* Cd3HgSb4P4 (R3m): HSE06 hybrid DFT calculated energy gap 0.00 eV
* Ba₃O₇Ti₂ (#42), [010] axis strained by -2.25%, remaining dimensions unchanged: RS-DDH+SOC calculated energy gap 4.22 eV